Computed values

orthorhombic Sn3Ge3N8 in Imm2, orthorhombic | MACE-MPA-0+D3(BJ) (machine-learned potential) (remark: without LO-TO splitting) | maximum zone-center phonon frequency (no LO-TO splitting) 755 cm-1
orthorhombic BaTiO2S in Pmm2, orthorhombic, under biaxial strain of -2.4% in the (010) plane | MACE-MPA-0+D3(BJ) (machine-learned potential) (remark: without LO-TO splitting) | maximum zone-center phonon frequency (no LO-TO splitting) 701 cm-1
trigonal Li3LaPAs in P3m1, trigonal | AM05 (remark: without LO-TO splitting) | maximum zone-center phonon frequency (no LO-TO splitting) 458 cm-1
L10 TiGa, +2.4% [001] uniaxial strain | r²SCAN (remark: without LO-TO splitting) | maximum zone-center phonon frequency (no LO-TO splitting) 258 cm-1
hexagonal Pd2Ir2GeSi in P-6m2, hexagonal | PET-OMat-S (machine-learned potential) (remark: without LO-TO splitting) | maximum zone-center phonon frequency (no LO-TO splitting) 280 cm-1
SnSSe in P2/m, +3% uniaxial strain along [001], other dimensions held | PBE+D3(BJ) (remark: without LO-TO splitting) | maximum zone-center phonon frequency (no LO-TO splitting) 294 cm-1
trigonal Sn2Ge7C3 in P3m1, trigonal | MACE-MPA-0 (machine-learned potential) (remark: without LO-TO splitting) | maximum zone-center phonon frequency (no LO-TO splitting) 701 cm-1
molybdenum(IV) sulfide, 2D sheet | PBE (remark: without LO-TO splitting) | maximum zone-center phonon frequency (no LO-TO splitting) 457 cm-1
beta1-trinickel silicide, under biaxial strain of +3.6% in the (111) plane | PET-OMat-S (machine-learned potential) (remark: without LO-TO splitting) | maximum zone-center phonon frequency (no LO-TO splitting) 305 cm-1
spinel Y2CdS4, under biaxial strain of +1% in the (001) plane | r²SCAN (remark: without LO-TO splitting) | maximum zone-center phonon frequency (no LO-TO splitting) 331 cm-1
orthorhombic Sc2InN3 in Immm, orthorhombic, under biaxial strain of -2.4% in the (001) plane | PET-OMAD-S (machine-learned potential) (remark: without LO-TO splitting) | maximum zone-center phonon frequency (no LO-TO splitting) 571 cm-1
CdI2-type platinum diselenide, under biaxial strain of -1% in the (0001) plane | vdW-DF-cx (remark: without LO-TO splitting) | maximum zone-center phonon frequency (no LO-TO splitting) 225 cm-1